First-principles data

crystal & system & theory & remark & result \\
\hline
dimerized Si(100)-(2×1) with one terminal Si-I bond per dimer atom & etch step (*Si)2(*SiI)SiI + HI(g) → (*Si)(*SiI)SiI2 + *SiH (HI breaking the Si-Si back bond), lateral cell size: 1.18 nm² & transition-state theory on RPBE//r2SCAN+rVV10 & r2SCAN+rVV10 missed its lab check on barriers; a lower path may exist; includes the strain of a crowded layer & log₁₀ of the barrier-crossing rate (s⁻¹ per free site) from the gas phase at 25 °C and 1 Torr -58.5; log₁₀ of the barrier-crossing rate (s⁻¹ per free site) from the gas phase at 250 °C and 1 Torr -32.4; log₁₀ of the barrier-crossing rate (s⁻¹ per free site) from the gas phase at 600 °C and 1 Torr -18.3 \\
(101) surface of α-cristobalite SiO₂ with a single-silanol density of 4.9 nm⁻² & etch step (*O)3Si(OCH3) + HF(g) → (*O)3SiF + CH3OH(g) (HF replacing OCH3), lateral cell size: 1.63 nm² & transition-state theory on r2SCAN+rVV10 & this method missed its lab check on barriers & log₁₀ of the barrier-crossing rate (s⁻¹ per free site) from the gas phase at 250 °C and 1 Torr -2.2; log₁₀ of the barrier-crossing rate (s⁻¹ per free site) from the gas phase at 600 °C and 1 Torr -0.5; log₁₀[k(25 °C)/s⁻¹] for reaction from the adsorbed complex -7.2; log₁₀[k(250 °C)/s⁻¹] for reaction from the adsorbed complex 1.2; log₁₀[k(600 °C)/s⁻¹] for reaction from the adsorbed complex 5.6 \\